First-principles data

clean (-111) face of ZrO2 in the monoclinic phase, O atom (bonded to C, and to Zr of the surface; O-C 1.17 Å, O-surface Zr 2.43 Å; one of 2 alike) of intact adsorbed W(CO)6, surface concentration Γ = 0.75 nm⁻² by r²SCAN+rVV10 → height h above the top non-H atom of the adsorbate-free slab 1.3 Å
clean (-111) face of HfO2 in the monoclinic phase, F atom (in F5W; bonded to W, and to Hf of the surface; F-W 2.13 Å, F-surface Hf 2.17 Å) of the adsorbed product of the step WF6 → WF5* + F*, surface concentration Γ = 0.76 nm⁻² by r²SCAN+rVV10 (remark: the product may have lower forms) → height h above the top non-H atom of the adsorbate-free slab 0.8 Å
GaAs(110), with one OH on each top Ga and one H on each top As, F atom (in F5W; bonded to W; F-W 1.87 Å) of the adsorbed product of the step O-H* + WF6 → O-WF5* + HF, coverage 0.74 per nm² by r²SCAN+rVV10 (remark: the surface is metastable, as it has a lower form; the product may have lower forms) → height h above the top non-H atom of the adsorbate-free slab 3.4 Å